- Ba2MgIn3 (Cm), at 2 GPa: DFT-r2SCAN V/N 31.2 Å³ per atom
- ZnY3C (Pm-3m, cubic): AM05 (remark: doubtful: the average over energy may be far from the value at the Fermi level itself, and can even change the other way) density of states N(E) averaged over approximately EF ± 0.2 eV 1.350 states/eV per atom
- CsCaCuSe2 (Cmme, orthorhombic): DFT-r2SCAN V/N 33.6 Å³ per atom
- BiSbSTeSe (Cm, monoclinic): r2SCAN+D3(BJ) effective mass of electrons 0.18 m₀
- HgSiSe (Pmn21): DFT (LDA) E_f 0.00 eV/atom
- RbInSe (Cmcm, orthorhombic), under uniaxial strain of +2% in the [010] direction, other dimensions fixed: DFT-HSE06 calculated band-gap energy 0.34 eV
- Hf3ON (R3m): OFR2 V/N 13.6 Å³ per atom
- Ti3TaGa2N2 (P3m1, trigonal): r2SCAN+SOC E_f -1.19 eV/atom